First-principles data

Compound & Space group & Functional & Colour parameter L* & CIELAB a* & b* coordinate in CIELAB colour space & CIELAB chroma C* \\
\hline
Nb$_2$WFe & P4/mmm & r²SCAN & 81 & -1 & 0.00 & 1 \\
Ti5In2Sb & I4/mmm & r²SCAN & 78 & 3 & 4 & 5 \\
LaRu2Zn3 & P6/mmm & r²SCAN & 84 & 4 & 5 & 6 \\
Pd$_3$PtAg$_4$ & Immm & r²SCAN & 81 & 2 & 5 & 5 \\
ThRh$_2$Cd & P4/mmm & r²SCAN & 78 & 0.00 & 5 & 5 \\
Mg$_3$Au & P6$_3$cm & r²SCAN & 88 & -2 & -1 & 2 \\
ZrRh4Zn3 & R-3m & r²SCAN & 76 & 4 & 0.00 & 4 \\
Y$_6$Mg$_{23}$ & Fm$\bar{3}$m & r²SCAN & 86 & -2 & -1 & 2 \\
Ba$_4$AsI$_2$Cl & P2/m & r2SCAN+rVV10 & 40 & -16 & -10 & 18 \\
Cu$_6$InGe & P$\bar{6}$m2 & r²SCAN & 87 & -4 & 14 & 14 \\
Y$_4$CuZn$_3$ & P4/mmm & r²SCAN & 74 & 1 & 2 & 2 \\
Ta2Ga3 & C2/m & r²SCAN & 76 & 1 & 1 & 2 \\
CrMn$_3$ & P$\bar{4}$m2 & r²SCAN & 75 & 0.00 & -1 & 1 \\
Mg$_2$GaGe & Amm2 & r²SCAN & 77 & -1 & -11 & 12 \\
Ca2MgGe2 & P4/mbm & r²SCAN & 67 & 0.00 & -8 & 8 \\
Nb8C2N & C2/m & r²SCAN & 79 & 0.00 & 1 & 1 \\
YbCu$_4$Cd & F$\bar{4}$3m & r²SCAN & 81 & -3 & 2 & 4 \\
Pd$_5$In & P$\bar{6}$2m & r²SCAN & 82 & 0.00 & 4 & 4 \\
Zr$_4$C$_2$SbTe & P$\bar{6}$m2 & r²SCAN & 73 & 6 & 7 & 9 \\
SrPtSi$_2$ & Cmcm & r²SCAN & 71 & 3 & 5 & 6 \\
Sr$_2$NiAl$_4$Ge$_2$ & I4/mmm & r²SCAN & 75 & 0.00 & -4 & 4 \\
Zr4PSe5 & C2/m & r²SCAN & 70 & 3 & 9 & 10 \\
Mg$_2$Rh$_5$SnP$_2$ & P4/mbm & r²SCAN & 77 & -1 & 4 & 4 \\
Sr$_3$Pt$_3$Zn$_8$ & Immm & r²SCAN & 81 & 1 & 8 & 8 \\